Calculated properties

Within RPBE//r2SCAN+rVV10, the reaction Co(CO)3(NO) → Co(CO)3* + NO* on bare TiN(100) (1.16 nm² cell) (remark: r2SCAN+rVV10 missed its lab check on barriers; the saddle may be that of another motion) is found to have a transition-state energy referenced to the reactants at infinite separation of 0.69 eV. Within transition-state theory on rev-vdW-DF2//r2SCAN+rVV10, the reaction Cl* + Hf(MeCp)2Me(OMe) → OMe* + Hf(MeCp)2MeCl (Hf(MeCp)2Me(OMe) = methoxo(methyl)bis(methylcyclopentadienyl)hafnium) on (101) surface of α-cristobalite SiO2 with an areal chlorine density of 4.9 nm⁻² (lateral cell area 1.63 nm², under 10 Pa of gas) (remark: this method missed its lab check on sticking probabilities; a higher saddle may lie on the way; an unconfirmed saddle; from a constrained structure, not a true saddle) is found to have an Arrhenius activation energy of the reaction from the adsorbed state at 250 °C of 0.95 eV, a base-10 logarithm of the unimolecular rate constant from the adsorbed state in s⁻¹ at 250 °C of 1.0, a log10 of the reverse rate constant in s⁻¹ at 250 °C of -2.7 and a log10 γ (γ = reaction probability per collision) at 250 °C of -12.7. The reaction [C4H9O3P]H* + MoO2Cl2 → [C4H9O3P]MoO2Cl* + HCl at a full inhibitor layer of butylphosphonic acid (bound by BuPO3H2 → PC4H10O3* + ½ H2; 4.8 per nm²) on Pt(111) (clean surface) (lateral cell area 1.67 nm², under 10 Pa of gas) was studied in transition-state theory on optB88-vdW//r2SCAN+rVV10 (remark: not checked against measurements; a chelated product may be lower; with estimated vibrations), where its log10 of the reverse rate constant in s⁻¹ at 400 °C equals 12.4. Tetrakis(ethylmethylamido)hafnium adsorbed on a full inhibitor layer of pyridine (bound by pyridine → pyridine*; 2.5 per nm²) on bare Ru(0001) (1.57 nm² cell, gas at 10 Pa) was studied in transition-state theory on optB88-vdW//r2SCAN+rVV10 (remark: not checked against measurements; with estimated vibrations), where its log10 of the fractional coverage of physisorbed or chemisorbed intact molecules in equilibrium with the gas at 250 °C, not counting reactions equals -6.4. Within r2SCAN+rVV10, bis(ethylcyclopentadienyl)ruthenium adsorbed on a full inhibitor layer of (dimethylamino)trimethylsilane (bound by SiMe3(NMe2) → SiC5H14N* + ½ H2; 1.9 per nm²), less one molecule per cell, on bare Ir(111) (1.59 nm² cell) (remark: not checked against measurements) is found to have an energy of molecular adsorption, with negative values meaning bound of -1.33 eV. Within HSE06-D3(BJ)//r2SCAN+rVV10, the reaction MoCl5 → MoCl4* + Cl* on a-Al2O3 (F coverage: 7.2 nm⁻²) (1.11 nm² of surface per supercell) (remark: r2SCAN+rVV10 missed its lab check on barriers; includes a rearrangement of the surface; one patch of a glass that a learned potential made; the adsorbed molecule has a nearly broken bond; the saddle may be that of another motion; the slab has a lower form) is found to have an E_a from the adsorbed state of 1.32 eV. Within transition-state theory on rev-vdW-DF2//r2SCAN+rVV10, the reaction Co(CO)3(NO) → Co(CO)3* + NO* at a full inhibitor layer of aniline (bound by aniline → C6H6N* + ½ H2; 5.4 per nm²) on Cu(111) (clean surface) (lateral cell area 1.48 nm², under 10 Pa of gas) (remark: not checked against measurements; a structure isn't fully relaxed; a surface atom is drawn up, over an unknown barrier; from a constrained structure, not a true saddle; the final products' energy is unknown; with estimated vibrations) is found to have a log10 of the site-normalised net rate (s⁻¹) at 150 °C, parallel reactions not considered of -64.2, a log10 of the site-normalised net rate (s⁻¹) at 250 °C, parallel reactions not considered of -52.1 and a log10 of the site-normalised net rate (s⁻¹) at 350 °C, parallel reactions not considered of -43.8. The reaction HfCl4 → HfCl3* + Cl* at a full inhibitor layer of 1,2-ethanedithiol (bound by ethanedithiol + OH* → C2H5S2* + H2O; 3.3 per nm²), less one molecule per cell, on a-HfO2 with a surface OH coverage of 6.7 per nm² (lateral cell area 1.19 nm², under 10 Pa of gas) was studied in transition-state theory on rev-vdW-DF2//r2SCAN+rVV10 (remark: not checked against measurements; from a constrained structure, not a true saddle; one patch of a glass that a learned potential made; the inhibitors move aside, over an unknown barrier; the top may be a constrained point on the way into the layer; with estimated vibrations), where its base-10 logarithm of the unimolecular rate constant from the adsorbed state in s⁻¹ at 250 °C equals 8.4.